Task: estimate the r2SCAN+rVV10 result for Mn2SCl2 in P-3m1, #164.
Answer: calculated band gap 2.44 eV

Q: What does r2SCAN+rVV10 give for Sr5Br8Cl2 in P4/n, #85?
A: The magnetic moment per atom is 0.00 μB per atom.

Q: What does r2SCAN+U give for K4FeCrO8 in P2_1/m, #11 (remark: the magnetic order is undecided)?
A: The magnetic moment per atom is 0.00 μB per atom.

Q: What does VASP (PBEsol) give for niobium-doped WSe2 with a dopant concentration of 10^20.7 cm⁻³, annealed at 675 °C after growth at 1100 °C, an anion share of 0.65 and a hydrogen partial pressure of 10^−4 bar?
A: The log10 of the hole concentration in cm⁻³ is 20.70, the acceptor energy level is 0.0789 eV, the solid solubility as log10(atoms/cm³) is 21.23 and the dopant supersaturation is -0.383 eV.

Q: What does DFT (r2SCAN) give for a Vac_{O}^{×} center in SnB2O5 in C2, #5?
A: The change in net magnetic moment per vacancy is 0.00 μB.

Q: What does our DFT code (r2SCAN) give for TiC on 2.75 nm HfO2 and 0.4 nm SiO2, cap plane with 1 Sc, oxygen plane with 3 vacant, contact plane with 4 vacant?
A: The VGS(th) is 1.13 V, the log10(JG) is -16.4 A/cm², the channel charge Qch/q is 5.23e-08 10¹²/cm² and the gate effective work function is 5.33 eV.

Task: estimate the r2SCAN+rVV10 result for Ce2N2Te in I4/mmm, #139.
Answer: magnetic moment per atom 0.00 μB per atom

Q: What does r2SCAN+rVV10 give for CoRhO2(OH)2 in Pm?
A: The density is 6.34 g cm⁻³, the E_hull (compound itself excluded from the hull) is 13 meV/atom and the cohesive energy is 4.52 eV per atom.

Q: What does r2SCAN+rVV10 give for GdIBrCl in Cmc2_1, #36?
A: The exfoliation energy normalised by in-plane area is 14.2 meV/Å^2.

Task: estimate the PBE hop and exchange barriers with kinetic Monte Carlo result for homoepitaxial growth of Pd on Pd(100) at 350 K with a flux of 0.003 ML s⁻¹.
Answer: proportion of atoms entering the seed by place exchange 0.0 %

Task: estimate the DFT (r2SCAN) result for Pt5SbP in P4/mmm, #123.
Answer: magnetic moment per atom 0.00 μB per atom

Q: What does DFT (r2SCAN) give for NaVO2(OH)2 in Pnma?
A: The magnetic moment per atom is 0.00 μB per atom.

Task: estimate the r2SCAN+rVV10 result for face-centered cubic Au.
Answer: density 18.99 g cm⁻³, cohesive energy 3.81 eV per atom and electronic DOS g(EF) 0.27 per eV per atom
Measurements on it find a density of 19.32 g/cm³ (ccp, 293 K) and a cohesive energy of 368 kJ/mol, or 3.81 eV per atom (heat of sublimation).

Q: What does r2SCAN+rVV10 give for BaLa2O2F4 in P-3m1, #164?
A: The calculated band gap is 4.65 eV.

Task: estimate the DFT (r2SCAN) result for Pd2Sb in P-62m.
Answer: cell volume per atom 17.4 Å³/atom

Q: What does DFT (r2SCAN) give for ScIr4In4 in I-4m2?
A: The magnetic moment per atom is 0.00 μB per atom.

Q: What does DFT (r2SCAN) give for RuAl3 in P4_2/mnm, #136?
A: The calculated band gap is 0.26 eV.

Q: What does hybrid DFT (HSE06) give for MgZn7C4O16 in Pm, #6?
A: The calculated minimum direct energy gap is 5.17 eV.

Task: estimate the DFT (r2SCAN) result for KYO2 in R-3m, #166.
Answer: ionisation energy of a hydrogen-like donor 103.39 meV, effective Bohr radius of a hydrogenic donor 5.7 Å and static dielectric constant for point-charge screening 12.8

Task: estimate the DFT (r2SCAN) result for NaCl-type ScO (spin polarisation off).
Answer: formation energy -3.12 eV per atom

Q: What does r2SCAN+rVV10 give for rock-salt ThN?
A: The magnetic moment per atom is 0.00 μB per atom.

Q: What does DFT (r2SCAN) give for Si3O5Br2 in I-4, #82?
A: The magnetic moment per atom is 0.00 μB per atom.

Q: What does DFT (r2SCAN) give for a (0 1 0)-oriented IrPtSi3 surface in Pnma, #62?
A: The E_vac − EF is 4.83 eV.

Q: What does r2SCAN+rVV10 give for LuOs2As2 in I4/mmm?
A: The density is 13.63 g cm⁻³, the E_hull (compound itself excluded from the hull) is 423 meV/atom, the cohesive energy is 5.93 eV per atom and the electronic DOS g(EF) is 0.25 per eV per atom.

Task: estimate the DFT (r2SCAN) result for delafossite AgScO2 in R-3m.
Answer: density 5.57 g cm⁻³, E_hull (compound itself excluded from the hull) -31 meV/atom and cohesive energy 5.63 eV per atom

Task: estimate the r2SCAN+rVV10 result for Li4TiS4 in I-4, #82 (spin polarisation off).
Answer: formation energy -1.44 eV per atom

Task: estimate the DFT (r2SCAN) result for CsB4CN3 in Cmcm.
Answer: density 2.79 g cm⁻³, E_hull (compound itself excluded from the hull) -80 meV/atom and cohesive energy 6.29 eV per atom

Task: estimate the PET-MAD result for a (11-20)-oriented Cu2ZrSn surface in P6_3/mmc, #194.
Answer: adsorption energy of intact CH4 from a machine-learned potential, with geometries optimized by the same potential -0.37 eV and E_ads(dissociated CH4, adjacent fragments, MLIP//MLIP) -0.49 eV

Task: estimate the HSE06 defect energies in mass-action equilibrium result for CuGaO2–CuAlO2 alloy (25% CuAlO2) doped with Mg to 10^20.46 cm⁻³, grown at 440 °C, anion share 0.65, copper share 1 and a hydrogen partial pressure of 10^−2 bar, with a post-growth anneal at 440 °C (remark: hydrogen from H2 or its compound with the anion, whichever gives it the lower chemical potential; an upper limit).
Answer: log₁₀ of the charge carried by compensating defects in e per cm³ 12

Q: What does DFT (r2SCAN) give for Sr2Pd2In in C2/c, #15?
A: The calculated band gap is 0.00 eV.

Q: What does r2SCAN+rVV10 give for a (0001)-oriented LaSeBr surface in R-3m, #166?
A: The E_vac − E_VBM is 6.25 eV.

Task: estimate the DFT (r2SCAN) result for K2Li3InS4 in Ibam.
Answer: magnetic moment per atom 0.00 μB per atom